Simulation summary

With r²SCAN, we obtain for LaNiCuGa2 (P4/nmm) an average Bader charge of La of 1.54 e, an average Bader charge of Ni of -0.53 e, an average Bader charge of Cu of -0.62 e and an average Bader charge of Ga of -0.19 e.
Calculations on Li4ZnFeO6 (C2, No. 5) with r2SCAN+U yield a calculated energy band gap of 0.32 eV.
With r2SCAN+U, we obtain for inverse trirutile Cr2WO6 (P4_2/mnm, No. 136) an average Bader charge of Cr of 1.93 e, an average Bader charge of W of 3.24 e and an average Bader charge of O of -1.18 e.
Calculations on Cr3Pt (Pm-3n, No. 223) with r²SCAN yield a volume-normalized absorption cross section of a small nanosphere in water (400–700 nm) of 11 μm²/μm³ and a volume-normalized absorption cross section of a small nanosphere in water (700–1350 nm) of 4.4 μm²/μm³.